Within GW (G0W0@r²SCAN), Na2InSbI5Br (P1) is found to have a calculated band gap of 2.28 eV.
W2AlNi (Pmm2, #25) was studied in HISS, where its calculated band gap equals 0.00 eV.